First-principles data

FeIn2SnO6 (R-3), spins alternating (0001) planes
functional: DFT (r2SCAN)
remark: doubtful: the cell isn't fully relaxed
average DOS within approximately ±0.4 eV of the Fermi level: 0.174 states/eV per atom
maximum local spin moment: 3.657 Bohr magnetons
E − E_FM (reference started ferromagnetic): -102.1 meV per Fe atom

Co4NiCu3 (R-3m), at a pressure of 5 GPa
functional: DFT (r2SCAN)
magnetization M: 0.95 μB/atom

ScAl2GaN4 (Cmmm)
functional: revTPSS
directional harmonic mean hole mass ⟨1/m_h*⟩⁻¹: 0.585 m_e

TeAsI (P3m1)
functional: r²SCAN+D3(BJ)
remark: doubtful
conduction-band effective mass: 0.88 m_e

C6FI2N3O6 (C2)
functional: HSE06+D3(BJ)
calculated min. direct gap: 2.870 eV

LuZnPO (R-3m), +1.2% [0001] uniaxial strain
functional: hybrid DFT (HSE06)
calculated min. direct gap: 1.755 eV
ΔE vs. the undeformed cell: 1.350 meV atom⁻¹
uniaxial stress (tension positive): 2.100 GPa

BaPdGa6 (P4/mmm)
functional: DFT (LDA)
remark: doubtful
average DOS within approximately ±0.2 eV of the Fermi level: 0.354 states/eV per atom

AgAuAl2S4 (P222_1), in the unit cell of AgAuGa2S4
functional: DFT (PBEsol)
remark: doubtful
directional harmonic mean hole mass ⟨1/m_h*⟩⁻¹: 0.733 m_e

AgHF2 (silver hydrogen difluoride) (P6_3/mmc)
functional: TASK
conduction-band effective mass: 0.65 m_e

ZrNiGe4 (P4/mmm), under biaxial strain of -2% in the (001) plane
functional: MACE-MPA-0 (machine-learned potential)
remark: doubtful: it relaxed to a cell whose proportions differ from the given one's by over 8%
ΔE vs. the undeformed cell: 3.064 meV atom⁻¹
average in-plane normal stress (+ tensile, − compressive): -1.287 GPa

La2LuNiAl3Ge2 (Amm2), +3% uniaxial strain along [010]
functional: DFT (r2SCAN)
distance from nickel to the furthest atom in its first coordination sphere: 3.037 angstrom
average strain perpendicular to the loading direction: -0.931 %

Pd2AuCuSn4 (P-3m1)
functional: DFT (PBEsol)
ΔE_f: -0.35 eV per atom

InAl5P6 (C222), -2.25% equibiaxial strain in (001), other strain components zero
functional: DFT (PBEsol)
conduction-band effective mass: 0.33 m_e

ordered Rb0.25K0.75I (Cmmm)
functional: SevenNet-0 (machine-learned potential)
remark: without LO-TO splitting
highest optical phonon frequency at Γ: 100 1/cm

C6H2B2Cl2O4 (P-1), at a pressure of 2 GPa
functional: HSE06+D3(BJ)
calculated band gap E_g: 4.20 eV

ScSbS (P4/nmm)
functional: optPBE-vdW
V/N: 22.3 Å³ per atom

Ag6InSn2 (C2/m)
functional: DFT (PBEsol)
D_calc: 9.253 g/cc
average distance from each atom to its closest neighbor: 2.787 angstrom
lattice parameter along the a axis: 8.896 angstrom
b-axis lattice constant: 4.670 angstrom
β (conventional cell): 110.0 deg
average distance from the Ag site to the atoms in its nearest-neighbour shell: 2.916 angstrom

Ni2AuAgSn4 (P2/m)
functional: PET-OMat-S (machine-learned potential)
V/N: 20.3 Å³ per atom

Ba3SrMg2Si4O14 (Cm)
functional: hybrid DFT (HSE06)
V/N: 14.9 Å³ per atom

ScInSeTe2 (R-3m), R-3m-ordered, unlike-pair fraction 0%
functional: r²SCAN+D3(BJ)
V/N: 28.5 Å³ per atom

SmCoGa (P4/nmm)
functional: PBEsol+SOC
magnetization M: 1.97 μB/atom

Fe2Ru4InGa (P4/mmm)
functional: DFT (PBEsol)
average DOS within approximately ±0.2 eV of the Fermi level: 0.881 states/eV per atom
spin polarization around the Fermi energy: 56.85 %
maximum local spin moment: 2.893 Bohr magnetons
magneto-crystalline anisotropy energy per atom (positive values indicate an easy axis): 0.028 meV atom⁻¹
MCA energy density (+ easy axis, − easy plane): 0.331 MJ/m³
orbital magnetic moment μ_L of the most magnetic species: 0.081 Bohr magnetons

Al4CN2Se (I-42m)
functional: DFT (r2SCAN)
shear modulus (VRH average): 95.81 GPa
modulus of elasticity (Hill average): 237.2 GPa
C11: 244.3 GPa
C12: 106.7 GPa
C13: 113.2 GPa

GeP2O6F2 (P-3)
functional: HSE06+D3(BJ)
calculated min. direct gap: 7.481 eV